Calculated properties

| crystal | space group | method | calculated energy gap including spin-orbit interaction [eV] |
|---|---|---|---|
| Sc2HfZr4Ti | #123 | DFT-r2SCAN | 0.00 |